First-principles data

a single gas-phase pair of neutral F and Ni atoms (lowest electronic state found, classical scattering by the repulsive part of the potential, by centre-of-mass energy) was studied in scalar-relativistic CCSD(T) (remark: not checked against measurements), where its diffusion cross-section Q⁽¹⁾ at E = 100 eV equals 2.25 Å², its diffusion cross-section Q⁽¹⁾ at E = 300 eV equals 1.29 Å², its diffusion cross-section Q⁽¹⁾ at E = 1000 eV equals 0.632 Å² and its diffusion cross-section Q⁽¹⁾ at E = 3000 eV equals 0.290 Å². Within scalar-relativistic PBE0, a single gas-phase pair of neutral O and Ca atoms (lowest electronic state found, classical scattering by the repulsive part of the potential, by centre-of-mass energy) (remark: not checked against measurements) is found to have a diffusion cross-section Q⁽¹⁾ at E = 100 eV of 2.06 Å², a diffusion cross-section Q⁽¹⁾ at E = 300 eV of 1.22 Å², a diffusion cross-section Q⁽¹⁾ at E = 1000 eV of 0.559 Å² and a diffusion cross-section Q⁽¹⁾ at E = 3000 eV of 0.223 Å². Within scalar-relativistic ωB97M-V, a single gas-phase pair of neutral P and Co atoms (lowest electronic state found, classical scattering by the repulsive part of the potential, by centre-of-mass energy) (remark: not checked against measurements) is found to have a diffusion cross-section Q⁽¹⁾ at E = 100 eV of 2.83 Å², a diffusion cross-section Q⁽¹⁾ at E = 300 eV of 1.75 Å², a diffusion cross-section Q⁽¹⁾ at E = 1000 eV of 0.882 Å² and a diffusion cross-section Q⁽¹⁾ at E = 3000 eV of 0.410 Å². a single gas-phase pair of neutral Te and Hg atoms (lowest electronic state found, classical scattering by the repulsive part of the potential, by centre-of-mass energy) was studied in scalar-relativistic MP2 (remark: not checked against measurements), where its diffusion cross-section Q⁽¹⁾ at E = 100 eV equals 5.84 Å² and its diffusion cross-section Q⁽¹⁾ at E = 300 eV equals 3.91 Å². a single gas-phase pair of neutral Al and Au atoms (lowest electronic state found, classical scattering by the repulsive part of the potential, by centre-of-mass energy) was studied in scalar-relativistic ωB97M-V (remark: not checked against measurements), where its diffusion cross-section Q⁽¹⁾ at E = 100 eV equals 3.99 Å², its diffusion cross-section Q⁽¹⁾ at E = 300 eV equals 2.47 Å², its diffusion cross-section Q⁽¹⁾ at E = 1000 eV equals 1.28 Å² and its diffusion cross-section Q⁽¹⁾ at E = 3000 eV equals 0.645 Å². Within scalar-relativistic PBE0, an isolated pair of neutral In and Pb atoms (lowest electronic state found, classical scattering by the repulsive part of the potential, by centre-of-mass energy) (remark: not checked against measurements) is found to have a diffusion cross-section Q⁽¹⁾ at E = 100 eV of 5.88 Å², a diffusion cross-section Q⁽¹⁾ at E = 300 eV of 3.91 Å², a diffusion cross-section Q⁽¹⁾ at E = 1000 eV of 2.26 Å² and a diffusion cross-section Q⁽¹⁾ at E = 3000 eV of 1.27 Å². a single gas-phase pair of neutral Ag and Sb atoms (lowest electronic state found, classical scattering by the repulsive part of the potential, by centre-of-mass energy) was studied in scalar-relativistic r2SCAN (remark: not checked against measurements), where its diffusion cross-section Q⁽¹⁾ at E = 100 eV equals 5.39 Å², its diffusion cross-section Q⁽¹⁾ at E = 300 eV equals 3.54 Å², its diffusion cross-section Q⁽¹⁾ at E = 1000 eV equals 1.98 Å² and its diffusion cross-section Q⁽¹⁾ at E = 3000 eV equals 1.08 Å². an isolated pair of neutral N and Co atoms (lowest electronic state found, classical scattering by the repulsive part of the potential, by centre-of-mass energy) was studied in scalar-relativistic r2SCAN (remark: not checked against measurements), where its diffusion cross-section Q⁽¹⁾ at E = 100 eV equals 1.83 Å², its diffusion cross-section Q⁽¹⁾ at E = 300 eV equals 1.10 Å², its diffusion cross-section Q⁽¹⁾ at E = 1000 eV equals 0.549 Å² and its diffusion cross-section Q⁽¹⁾ at E = 3000 eV equals 0.231 Å². an isolated pair of neutral F and Xe atoms (lowest electronic state found, classical scattering by the repulsive part of the potential, by centre-of-mass energy) was studied in scalar-relativistic PBE0 (remark: not checked against measurements), where its diffusion cross-section Q⁽¹⁾ at E = 100 eV equals 3.30 Å², its diffusion cross-section Q⁽¹⁾ at E = 300 eV equals 2.03 Å², its diffusion cross-section Q⁽¹⁾ at E = 1000 eV equals 0.991 Å² and its diffusion cross-section Q⁽¹⁾ at E = 3000 eV equals 0.460 Å². a single gas-phase pair of neutral Br and W atoms (lowest electronic state found, classical scattering by the repulsive part of the potential, by centre-of-mass energy) was studied in scalar-relativistic PBE0 (remark: not checked against measurements), where its diffusion cross-section Q⁽¹⁾ at E = 100 eV equals 4.92 Å², its diffusion cross-section Q⁽¹⁾ at E = 300 eV equals 3.15 Å², its diffusion cross-section Q⁽¹⁾ at E = 1000 eV equals 1.76 Å² and its diffusion cross-section Q⁽¹⁾ at E = 3000 eV equals 0.982 Å². Within scalar-relativistic PBE0, a single gas-phase pair of neutral Tc and Rh atoms (lowest electronic state found, classical scattering by the repulsive part of the potential, by centre-of-mass energy) (remark: not checked against measurements) is found to have a diffusion cross-section Q⁽¹⁾ at E = 100 eV of 4.44 Å², a diffusion cross-section Q⁽¹⁾ at E = 300 eV of 3.00 Å², a diffusion cross-section Q⁽¹⁾ at E = 1000 eV of 1.78 Å² and a diffusion cross-section Q⁽¹⁾ at E = 3000 eV of 0.967 Å². a single gas-phase pair of neutral Cl and Zn atoms (lowest electronic state found, classical scattering by the repulsive part of the potential, by centre-of-mass energy) was studied in scalar-relativistic MP2 (remark: not checked against measurements), where its diffusion cross-section Q⁽¹⁾ at E = 100 eV equals 3.18 Å², its diffusion cross-section Q⁽¹⁾ at E = 300 eV equals 1.87 Å², its diffusion cross-section Q⁽¹⁾ at E = 1000 eV equals 0.986 Å² and its diffusion cross-section Q⁽¹⁾ at E = 3000 eV equals 0.471 Å².